Simulation summary

- Ag2CuSn (Pm, monoclinic): DFT (PBEsol) unit cell dimension a 5.030 Å, unit-cell parameter b 4.615 Å, c lattice constant 5.792 Å, ρ 9.830 g/cm³, mean NN distance 2.795 Å, β (conventional cell) 90.19 °